DFT results

compound  method  remark  result
glassy Si₀.₆₃₉N₀.₃₆₁:H (17 at.% H, mass density 2.178 g cm⁻³)  r2SCAN+rVV10  a learned potential made the glass; this method failed its lab check; its conductivities tend to be low  thermal conductivity (Allen-Feldman, 600 K) 0.814 W m-1 K-1
glassy Se-Te-Ge-Sn (27 at.% Te, 24 at.% Ge and 11 at.% Sn, balance Se)  r2SCAN+rVV10  a learned potential made the glass; this method failed its lab check; its conductivities tend to be low  thermal conductivity (Allen-Feldman, 100 K) 0.132 W m-1 K-1; thermal conductivity (Allen-Feldman, 150 K) 0.138 W m-1 K-1; thermal conductivity (Allen-Feldman, 200 K) 0.141 W m-1 K-1; thermal conductivity (Allen-Feldman, 250 K) 0.142 W m-1 K-1; thermal conductivity (Allen-Feldman, 400 K) 0.143 W m-1 K-1; thermal conductivity (Allen-Feldman, 500 K) 0.143 W m-1 K-1
glassy SiB₂.₅₂₂N₀.₈₂₆ (mass density 2.611 g cm⁻³)  r2SCAN+rVV10  a learned potential made the glass; this method failed its lab check; its conductivities tend to be low  thermal conductivity (Allen-Feldman, 600 K) 1.39 W m-1 K-1
glassy titanium germanium hafnium lanthanum oxide (Ti₀.₃₆Ge₀.₃₁Hf₀.₂₆La₀.₀₇O₁.₉₆₅)  r2SCAN+rVV10  a learned potential made the glass; this method failed its lab check; its conductivities tend to be low  thermal conductivity (Allen-Feldman, 100 K) 0.379 W m-1 K-1; thermal conductivity (Allen-Feldman, 150 K) 0.526 W m-1 K-1; thermal conductivity (Allen-Feldman, 200 K) 0.635 W m-1 K-1; thermal conductivity (Allen-Feldman, 250 K) 0.715 W m-1 K-1; thermal conductivity (Allen-Feldman, 400 K) 0.851 W m-1 K-1; thermal conductivity (Allen-Feldman, 500 K) 0.895 W m-1 K-1
glassy Te-Sn-Ga (24 at.% Sn and 22 at.% Ga, balance Te)  r2SCAN+rVV10  a learned potential made the glass; this method failed its lab check; its conductivities tend to be low  thermal conductivity (Allen-Feldman, 600 K) 0.162 W m-1 K-1
glassy Se-S-Ga (35 at.% S and 12 at.% Ga, balance Se)  r2SCAN+rVV10  a learned potential made the glass; this method failed its lab check; its conductivities tend to be low  thermal conductivity (Allen-Feldman, 100 K) 0.135 W m-1 K-1; thermal conductivity (Allen-Feldman, 150 K) 0.142 W m-1 K-1; thermal conductivity (Allen-Feldman, 200 K) 0.145 W m-1 K-1; thermal conductivity (Allen-Feldman, 250 K) 0.147 W m-1 K-1; thermal conductivity (Allen-Feldman, 400 K) 0.149 W m-1 K-1; thermal conductivity (Allen-Feldman, 500 K) 0.149 W m-1 K-1
glassy Ta-W-O (cation ratio Ta:W = 85:15)  r2SCAN+rVV10  a learned potential made the glass; this method failed its lab check; its conductivities tend to be low  thermal conductivity (Allen-Feldman, 100 K) 0.333 W m-1 K-1; thermal conductivity (Allen-Feldman, 150 K) 0.438 W m-1 K-1; thermal conductivity (Allen-Feldman, 200 K) 0.512 W m-1 K-1; thermal conductivity (Allen-Feldman, 250 K) 0.565 W m-1 K-1; thermal conductivity (Allen-Feldman, 400 K) 0.658 W m-1 K-1; thermal conductivity (Allen-Feldman, 500 K) 0.690 W m-1 K-1
amorphous Hf57Si43 oxynitride with 12% N  r2SCAN+rVV10  a learned potential made the glass; this method failed its lab check; its conductivities tend to be low  thermal conductivity (Allen-Feldman, 600 K) 0.809 W m-1 K-1
amorphous Zr77Al23 oxide  r2SCAN+rVV10  a learned potential made the glass; this method failed its lab check; its conductivities tend to be low  thermal conductivity (Allen-Feldman, 600 K) 1.25 W m-1 K-1
glassy Ge-Se-Sb (31 at.% Se and 29 at.% Sb, balance Ge)  r2SCAN+rVV10  a learned potential made the glass; this method failed its lab check; its conductivities tend to be low  thermal conductivity (Allen-Feldman, 600 K) 0.186 W m-1 K-1
glassy As₃Se₇  r2SCAN+rVV10  a learned potential made the glass; this method failed its lab check; its conductivities tend to be low  thermal conductivity (Allen-Feldman, 100 K) 0.128 W m-1 K-1; thermal conductivity (Allen-Feldman, 150 K) 0.136 W m-1 K-1; thermal conductivity (Allen-Feldman, 200 K) 0.139 W m-1 K-1; thermal conductivity (Allen-Feldman, 250 K) 0.141 W m-1 K-1; thermal conductivity (Allen-Feldman, 400 K) 0.143 W m-1 K-1; thermal conductivity (Allen-Feldman, 500 K) 0.143 W m-1 K-1
glassy SiAlLaON (16.6 at.% Si, 12.1 at.% Al, 11.7 at.% La, 40.5 at.% O and 19 at.% N)  r2SCAN+rVV10  a learned potential made the glass; this method failed its lab check; its conductivities tend to be low  thermal conductivity (Allen-Feldman, 100 K) 0.370 W m-1 K-1; thermal conductivity (Allen-Feldman, 150 K) 0.531 W m-1 K-1; thermal conductivity (Allen-Feldman, 200 K) 0.648 W m-1 K-1; thermal conductivity (Allen-Feldman, 250 K) 0.734 W m-1 K-1; thermal conductivity (Allen-Feldman, 400 K) 0.881 W m-1 K-1; thermal conductivity (Allen-Feldman, 500 K) 0.930 W m-1 K-1
glassy silicon magnesium oxide (Si₀.₆Mg₀.₄O₁.₆)  r2SCAN+rVV10  a learned potential made the glass; this method failed its lab check; its conductivities tend to be low  thermal conductivity (Allen-Feldman, 600 K) 1.22 W m-1 K-1
amorphous B36N27H21Si16 at 2.786 g/cm³  r2SCAN+rVV10  a learned potential made the glass; the glass is under strong stress; this method failed its lab check; its conductivities tend to be low  thermal conductivity (Allen-Feldman, 600 K) 1.67 W m-1 K-1
glassy silicon zirconium lanthanum oxide (Si₀.₃₈Zr₀.₃₆La₀.₂₆O₁.₈₇)  r2SCAN+rVV10  a learned potential made the glass; this method failed its lab check; its conductivities tend to be low  thermal conductivity (Allen-Feldman, 600 K) 0.857 W m-1 K-1
glassy zirconium bismuth titanium oxide (Zr₀.₅Bi₀.₂₈Ti₀.₂₂O₁.₈₆)  r2SCAN+rVV10  a learned potential made the glass; this method failed its lab check; its conductivities tend to be low  thermal conductivity (Allen-Feldman, 100 K) 0.368 W m-1 K-1; thermal conductivity (Allen-Feldman, 150 K) 0.529 W m-1 K-1; thermal conductivity (Allen-Feldman, 200 K) 0.649 W m-1 K-1; thermal conductivity (Allen-Feldman, 250 K) 0.733 W m-1 K-1; thermal conductivity (Allen-Feldman, 400 K) 0.867 W m-1 K-1; thermal conductivity (Allen-Feldman, 500 K) 0.908 W m-1 K-1
amorphous Ta38Ga37Ti25 oxide  r2SCAN+rVV10  a learned potential made the glass; this method failed its lab check; its conductivities tend to be low  thermal conductivity (Allen-Feldman, 600 K) 0.919 W m-1 K-1
glassy Se-S-Ge (28 at.% S and 17 at.% Ge, balance Se)  r2SCAN+rVV10  a learned potential made the glass; this method failed its lab check; its conductivities tend to be low  thermal conductivity (Allen-Feldman, 100 K) 0.116 W m-1 K-1; thermal conductivity (Allen-Feldman, 150 K) 0.122 W m-1 K-1; thermal conductivity (Allen-Feldman, 200 K) 0.125 W m-1 K-1; thermal conductivity (Allen-Feldman, 250 K) 0.126 W m-1 K-1; thermal conductivity (Allen-Feldman, 400 K) 0.128 W m-1 K-1; thermal conductivity (Allen-Feldman, 500 K) 0.129 W m-1 K-1
glassy Ge-doped SnO₂ (20 cation % Ge)  r2SCAN+rVV10  a learned potential made the glass; this method failed its lab check; its conductivities tend to be low  thermal conductivity (Allen-Feldman, 600 K) 0.896 W m-1 K-1
glassy tantalum niobium yttrium oxide (Ta₀.₆Nb₀.₃Y₀.₁O₂.₄)  r2SCAN+rVV10  a learned potential made the glass; this method failed its lab check; its conductivities tend to be low  thermal conductivity (Allen-Feldman, 600 K) 0.784 W m-1 K-1
glassy SiSe₃  r2SCAN+rVV10  a learned potential made the glass; this method failed its lab check; its conductivities tend to be low  thermal conductivity (Allen-Feldman, 600 K) 0.146 W m-1 K-1
amorphous Al57B35Si8 oxide  r2SCAN+rVV10  a learned potential made the glass; this method failed its lab check; its conductivities tend to be low  thermal conductivity (Allen-Feldman, 100 K) 0.440 W m-1 K-1; thermal conductivity (Allen-Feldman, 150 K) 0.656 W m-1 K-1; thermal conductivity (Allen-Feldman, 200 K) 0.819 W m-1 K-1; thermal conductivity (Allen-Feldman, 250 K) 0.940 W m-1 K-1; thermal conductivity (Allen-Feldman, 400 K) 1.15 W m-1 K-1; thermal conductivity (Allen-Feldman, 500 K) 1.22 W m-1 K-1
an amorphous solid of 26.0% H, 37.7% N, 36.4% Si by atoms, at 2.3 g/cm³  r2SCAN+rVV10  a learned potential made the glass; this method failed its lab check; its conductivities tend to be low  thermal conductivity (Allen-Feldman, 600 K) 1.07 W m-1 K-1
amorphous Hf67Sc33 oxide  r2SCAN+rVV10  a learned potential made the glass; this method failed its lab check; its conductivities tend to be low  thermal conductivity (Allen-Feldman, 600 K) 1.03 W m-1 K-1